First-principles data

At the r²SCAN level, A15 Nb3Si (Pm-3n, #223) (+1% strain along [110], no Poisson relaxation) shows a N(E) within ~0.2 eV of EF of 1.304 states/eV per atom, an energy relative to the unstrained structure of 1.479 meV/atom and a σ_uniaxial (tensile > 0) of 2.747 GPa.
At the HSE06 level, Zr4GaO2S (P-6m2) shows a N(E) within ~0.2 eV of EF of 0.333 states/eV per atom.
At the rVV10 level, Sc3AuGa2 (P4/mmm, #123) shows a N(E) within ~0.2 eV of EF of 0.803 states/eV per atom.
According to BLYP, InGa2Bi3 (I-4m2, #119) (fixed InGa2Sb3 cell) has a N(E) within ~0.2 eV of EF of 0.120 states/eV per atom.
At the PBEsol level, PdCu6Ge (P-6m2, #187) shows a N(E) within ~0.2 eV of EF of 0.279 states/eV per atom, a polycrystalline shear modulus in the Voigt-Reuss-Hill approximation of 50.57 GPa, a Hill-averaged Young's modulus of 137.6 GPa, a C11 of 234.0 GPa, a C12 of 139.6 GPa and a C13 of 115.0 GPa.
At the PBEsol level, Ag5Cu3 (P4/mmm, #123) shows a N(E) within ~0.2 eV of EF of 0.274 states/eV per atom.
At the HSE06 level, NbAu3 (P4/nmm, #129) (fixed VAu3 cell) shows a N(E) within ~0.2 eV of EF of 0.456 states/eV per atom.
According to r²SCAN+SOC, Ti4CN2 (I4/mmm) has a N(E) within ~0.2 eV of EF of 0.586 states/eV per atom.
According to LDA, HgBiP (P3m1, #156) has a N(E) within ~0.2 eV of EF of 0.334 states/eV per atom.
According to rVV10, Ba2AuSb (P4/mmm) has a N(E) within ~0.2 eV of EF of 0.364 states/eV per atom and a mean carrier speed at the Fermi energy of 4.795 10⁵ m/s.
According to r²SCAN, MgMo2Rh3 (P4/mmm) has a N(E) within ~0.2 eV of EF of 0.626 states/eV per atom, a direction-averaged Drude plasma frequency of 6.266 eV, a bare in-plane plasma frequency ωp,ab of 6.623 eV, an unscreened plasma frequency along c of 5.482 eV, a ⟨ρλ⟩ (orientational average) of 7.862 10⁻¹⁶ Ω m² and a product of resistivity and electron mean free path in the ab plane of 7.191 10⁻¹⁶ Ω m².
According to LDA, BiIn2SbTe6 (Pm, #6) (-1.5% biaxial strain parallel to (001)) has a N(E) within ~0.2 eV of EF of 0.101 states/eV per atom.
At the r²SCAN level, TiTa2NbC4 (Pmm2, #25) shows a N(E) within ~0.2 eV of EF of 0.325 states/eV per atom.
At the OFR2 level, Zr2AgIn (P4/mmm, #123) shows a N(E) within ~0.2 eV of EF of 0.807 states/eV per atom and a mean carrier speed at the Fermi energy of 3.556 10⁵ m/s.
According to PBEsol, CaInGa2 (Cmcm, #63) has a N(E) within ~0.2 eV of EF of 0.399 states/eV per atom.
According to r²SCAN+rVV10, YNiB2 (Amm2, #38) (+2.25% strain along [100], no Poisson relaxation) has a N(E) within ~0.2 eV of EF of 0.556 states/eV per atom, a mean carrier speed at the Fermi energy of 2.845 10⁵ m/s, an energy relative to the unstrained structure of 4.142 meV/atom and a σ_uniaxial (tensile > 0) of 4.210 GPa.
According to vdW-DF, SbGeSi6 (R3, #146) has a N(E) within ~0.2 eV of EF of 0.318 states/eV per atom.
At the r²SCAN+SOC level, BaLaRh2Ge2 (P4mm) shows a N(E) within ~0.2 eV of EF of 0.593 states/eV per atom.
According to PBEsol, Ce3CrN (Pm-3m, #221) (fixed Ce3AlN cell) has a N(E) within ~0.2 eV of EF of 2.453 states/eV per atom and an electron spin polarization in an energy window around EF of -20.55 %.
According to HSE06, Zr2PdAl3 (R-3m) has a N(E) within ~0.2 eV of EF of 0.591 states/eV per atom.
At the HSE06 level, Ti2W2CN (Imm2, #44) shows a N(E) within ~0.2 eV of EF of 0.502 states/eV per atom.
At the r²SCAN level, 211 MAX phase V2AlC (-1% biaxial strain parallel to (11-20)) shows a N(E) within ~0.2 eV of EF of 0.533 states/eV per atom, an energy relative to the unstrained structure of 3.054 meV/atom and an average in-plane stress (tensile positive) of -4.180 GPa.
At the r²SCAN level, TiVN (P3m1, #156) shows a N(E) within ~0.2 eV of EF of 0.376 states/eV per atom, a mean carrier speed at the Fermi energy of 2.432 10⁵ m/s, a direction-averaged Drude plasma frequency of 2.397 eV, a bare in-plane plasma frequency ωp,ab of 2.246 eV, an unscreened plasma frequency along c of 2.674 eV and a ⟨ρλ⟩ (orientational average) of 25.51 10⁻¹⁶ Ω m².
According to HSE06, TaAg2Al3 (P4mm) has a N(E) within ~0.2 eV of EF of 0.400 states/eV per atom.